First-principles data

Hf2SnSiO8 (space group C2/m) | DFT-PBEsol (remark: doubtful: two programs disagree under PBEsol) | mean lattice thermal conductivity at 300 K 10.69 W/(m K) | mean lattice thermal conductivity at 300 K with a single isotope of each element 10.78 W/(m K)
GaAlN2 (space group Pmc21) | DFT-r2SCAN | mean lattice thermal conductivity at 300 K 137.8 W/(m K) | mean lattice thermal conductivity at 300 K with a single isotope of each element 145.4 W/(m K)
Ag4CuGaAs (space group P4/mmm), on the lattice of Pd4CuGaAs | DFT-HSE06 | theoretical band gap 0.00 eV
Ag2Zn3Sr (space group P6/mmm) | DFT-HSE06 (remark: doubtful: it includes the strain energy of another functional's geometry) | energy of formation -0.20 eV per atom
AgCu2VSe4 (space group P-42m) | DFT-HSE06 | lowest optical phonon at the zone centre (negative if imaginary) 51.64 cm⁻¹
CuV5 (space group Cmmm) | rev-vdW-DF2 | volume 13.0 Å³ per atom
Y2Hf2GeSi (space group P4mm) | SCAN | density of states within about 0.2 eV of the Fermi level 0.716 states/eV per atom
InGa2PAs2 (space group P3m1) | DFT-HSE06 (remark: doubtful: it includes the strain energy of another functional's geometry) | energy of formation -0.40 eV per atom
SrCaSeTe (space group R3m) | PBEsol+D3 | theoretical smallest direct gap 2.281 eV
RhFeBaP2 (space group I-4m2), uniaxially strained by +1% along [001] | DFT-HSE06 (remark: without LO-TO splitting) | top optical phonon 412 cm⁻¹
V4TaZr3Ge4 (space group I4mm) | PET-MAD-S 1.6 (machine-learned potential) | elastic constant C44 81.67 GPa | Poisson's ratio (Hill average) 0.338 | longitudinal speed of sound in a polycrystal 5.236 km/s | transverse speed of sound in a polycrystal 2.591 km/s | elastic Debye temperature 340.7 K
ScIn3AlN5 (space group R3m) | DFT-PBEsol (remark: without LO-TO splitting) | top optical phonon 723 cm⁻¹
Ti3Mo3Al2 (space group Pmm2) | r2SCAN+D3(BJ)+SOC | density of states within about 0.2 eV of the Fermi level 1.252 states/eV per atom
CuTa (space group Cmcm) | DFT-r2SCAN | density of states within about 0.2 eV of the Fermi level 0.640 states/eV per atom | mean Fermi velocity 4.298 10⁵ m/s | Drude plasma energy (mean over directions) 5.091 eV | resistivity times mean free path, ρλ (mean over directions) 9.655 10⁻¹⁶ Ω m²
Cu3SbS4 (space group I-42m), on the lattice of Cu3SbSe4 | vdW-DF3-opt1 | density of states within about 0.2 eV of the Fermi level 0.521 states/eV per atom
Mo3S5Te (space group Cm) | DFT (LDA) | mean electron mass 0.75 electron masses
AuRb2Cl (space group P4/mmm) | DFT-HSE06 | energy of formation -1.10 eV per atom
W2SSe3 (space group P3m1) | rVV10 (remark: doubtful: it relaxed to a cell whose proportions differ from the given one's by over 8%) | highest zone-centre vibration of the computed cell 392.1 cm⁻¹
Bi4S3SeTe2 (space group R3m) | r2SCAN+rVV10 | hole mass (harmonic mean over directions) 0.637 m_e
Hf2Zr3Zn (space group P4/mmm) | DFT-PBEsol | volume 20.7 Å³ per atom
CaZrSb2 (space group R3m) | LAK (remark: doubtful: it includes the strain energy of another functional's geometry) | energy of formation -0.76 eV per atom
SOCl2 (space group P21/m) | HSE06+D3(BJ) | bulk modulus 7 GPa
GaRhS (space group Pmn21), uniaxially strained by +1% along [010] | DFT-HSE06 | longest distance from S to its first shell of neighbours 2.492 Å | mean transverse strain -0.347 %
CdAg (space group P4/mmm) | DFT-r2SCAN | theoretical band gap 0.00 eV [lab value: CdAg (Pm-3m): band gap 0 eV (metallic, no gap)]